Task: estimate the r²SCAN+rVV10 result for the reaction SiH3* + H* → SiH4(g) (recombinative desorption) at two neighbouring top atoms (Ga-SiH3 and Ga-H) on H-terminated GaN(0001) apart from the reaction site (H on three top atoms in four, 1.05 nm² cell) (remark: the saddle covers only a later part of the step; the surface rearranged as it relaxed).
Answer: Bader charge of the reacting H atom at the transition state -0.67 e and Bader charge of the reacting Si atom at the transition state 2.61 e

Task: estimate the r²SCAN+rVV10 result for the reaction Y-O-H* + Ti(OMe)4 → Y-O-Ti(OMe)3* + MeOH (next cycle's ligand exchange; following O-H* + YCp3 → O-Y(C5H5)2* + CpH and then O-Y(C5H5)2* + H2O → O-Y(C5H5)(OH)* + CpH and then O-Y(C5H5)(OH)* + H2O → O-Y(OH)2* + CpH; the grafted Y is bonded to three O and one OH of the surface) on (101) face of α-cristobalite (SiO2) bearing 4.9 single silanols (≡Si–OH) per square nanometre (1.63 nm² cell) (remark: a surface group had already gained or lost an atom, unlike in the equation; the reference surface relaxed to a lower form; the starting fragment isn't quite the equation's; charges from the smooth valence density).
Answer: Bader charge on the reacting H atom in the transition state 0.64 e and Bader charge on the reacting Ti atom in the transition state 2.23 e

Q: What does r²SCAN+rVV10 give for the reaction Mg(C5H5)2(g) + H* → MgC5H5* + C5H6(g) (exchange with a surface group; the molecule's C atom bonds to the surface group's H atom, and the rest of the molecule stays on the surface) at a surface N atom on H-covered (000-1) surface of InN (H on three top atoms in four, 1.30 nm² cell) (remark: the saddle may be that of another motion)?
A: The Bader charge of the reacting H atom at the transition state is 0.18 e and the Bader charge of the reacting Mg atom at the transition state is 1.69 e.